Calculated properties

With HSE12s, we obtain for hcp Al (No. 194) (remark: doubtful: differences from other cells or methods may come from unequal k-meshes, smearings or other settings) a near-Fermi-level density of states (DOS, window half-width ≈ 0.4 eV) of 0.371 states/eV per atom.

Calculations on Y3Lu3Al2O2 (Fmmm) with r²SCAN yield a near-Fermi-level density of states (DOS, window half-width ≈ 0.4 eV) of 0.572 states/eV per atom and a highest Γ-point phonon frequency of the simulation cell of 428.2 cm⁻¹.